Computed values

According to r2SCAN+rVV10, fluorinated MgO(111), with 13.1 bridging F per nm², after adsorbing 2.2 HF per nm² (0.92 nm² cell) (remark: from a provisional projection) has a mean H-F ICOHP for added H bonded to 1 F of -9.34 eV and a ⟨ICOBI⟩(H–F), added H, CN_F = 1 of 0.66.